First-principles data

* Al2TeO6 (P-31m): r²SCAN density ρ 5.53 g/cm^3, E_coh 5.23 eV per atom
* lithium tungsten nitride (Li6WN4) (P4_2/nmc): r²SCAN density ρ 4.31 g/cm^3, decomposition energy ΔE_d (compound minus competing phases) -233 meV/atom, E_coh 4.23 eV per atom
* Hf3Zr2Hg4C4 (R-3m): r²SCAN density ρ 11.99 g/cm^3, decomposition energy ΔE_d (compound minus competing phases) 23 meV/atom, E_coh 5.56 eV per atom, Fermi-level density of states 0.43 per eV per atom
* zinc tin tantalum oxide (Zn2Sn3Ta2O13) (P2_1/c): r²SCAN density ρ 7.54 g/cm^3, decomposition energy ΔE_d (compound minus competing phases) 24 meV/atom, E_coh 5.52 eV per atom
* mercury indium sulfide (HgIn2S4) (Fd-3m): r²SCAN density ρ 5.66 g/cm^3, decomposition energy ΔE_d (compound minus competing phases) -27 meV/atom, E_coh 3.08 eV per atom; vs measured: density = 5.79 g/cm³ (spinel, directly measured density)
* Nb4Mo10P7S14 (P321): r²SCAN+rVV10 density ρ 5.45 g/cm^3, decomposition energy ΔE_d (compound minus competing phases) 42 meV/atom, E_coh 5.37 eV per atom
* Mo-Pd compound Mo4Pd3 (I4/mmm), spin-paired calculation: r²SCAN density ρ 10.98 g/cm^3, E_coh 4.94 eV per atom, Fermi-level density of states 0.727 per eV per atom
* Rh8Sn32H (P2), no spin: r²SCAN density ρ 8.20 g/cm^3, E_coh 3.85 eV per atom, Fermi-level density of states 0.332 per eV per atom
* potassium copper selenide (KCu4Se3) (P4/mmm): r²SCAN density ρ 5.67 g/cm^3, decomposition energy ΔE_d (compound minus competing phases) 12 meV/atom, E_coh 3.46 eV per atom, Fermi-level density of states 0.37 per eV per atom
* CuMn2AlO6 (Ibca): r²SCAN+U density ρ 5.05 g/cm^3, decomposition energy ΔE_d (compound minus competing phases) 39 meV/atom
* Ba16HfOsW6O40 (P1): r²SCAN density ρ 7.21 g/cm^3, decomposition energy ΔE_d (compound minus competing phases) 18 meV/atom, E_coh 6.13 eV per atom
* Ti-Cu-Au compound Ti3CuAu2 (Pmma): r²SCAN density ρ 10.39 g/cm^3, decomposition energy ΔE_d (compound minus competing phases) 32 meV/atom, E_coh 4.48 eV per atom, Fermi-level density of states 0.81 per eV per atom
* ZnSCl2 (R3): r²SCAN density ρ 2.45 g/cm^3, decomposition energy ΔE_d (compound minus competing phases) 40 meV/atom, E_coh 2.73 eV per atom
* Mg30SiTe32 (Cm): r²SCAN+rVV10 density ρ 3.82 g/cm^3, decomposition energy ΔE_d (compound minus competing phases) 28 meV/atom, E_coh 3.17 eV per atom
* potassium bismuth oxide (K3BiO3) (I-43m): BEEF-vdW density ρ 3.78 g/cm^3, decomposition energy ΔE_d (compound minus competing phases) -86 meV/atom
* Ta-W-Pt compound TaW4Pt7 (C2): r²SCAN density ρ 20.44 g/cm^3, E_coh 6.99 eV per atom, Fermi-level density of states 0.619 per eV per atom
* iron platinum boride (Fe3PtB2) (P-1): r²SCAN density ρ 10.48 g/cm^3, decomposition energy ΔE_d (compound minus competing phases) 72 meV/atom, E_coh 5.55 eV per atom, Fermi-level density of states 0.48 per eV per atom
* K19BaO(CN2)8F3 (C2): r²SCAN+rVV10 density ρ 2.46 g/cm^3, decomposition energy ΔE_d (compound minus competing phases) 23 meV/atom, E_coh 4.40 eV per atom
* KVO2(SeO3) (P2_1): r²SCAN density ρ 2.86 g/cm^3, decomposition energy ΔE_d (compound minus competing phases) 53 meV/atom, E_coh 4.61 eV per atom
* Sc5GeS5 (C2/m): r²SCAN density ρ 3.48 g/cm^3, decomposition energy ΔE_d (compound minus competing phases) 6 meV/atom, E_coh 5.50 eV per atom, Fermi-level density of states 0.21 per eV per atom
* barium gallium zirconium oxide (Ba16GaZr3O24) (P1): r²SCAN0 density ρ 6.13 g/cm^3, decomposition energy ΔE_d (compound minus competing phases) 82 meV/atom
* lanthanum oxide (La2O3) (Pnma): r²SCAN density ρ 6.23 g/cm^3, E_coh 6.87 eV per atom; vs measured: La2O3 (P-3m1): density = 6.58 g/cm³, cohesive energy = 7.0141 eV per atom (0 K)
* VAl14 (P42/mnm): r²SCAN density ρ 2.99 g/cm^3, decomposition energy ΔE_d (compound minus competing phases) 93 meV/atom, E_coh 3.66 eV per atom, Fermi-level density of states 0.42 per eV per atom
* hafnium tin oxide (Hf3Sn2O8) (Pc): r²SCAN density ρ 8.20 g/cm^3, decomposition energy ΔE_d (compound minus competing phases) 36 meV/atom, E_coh 6.75 eV per atom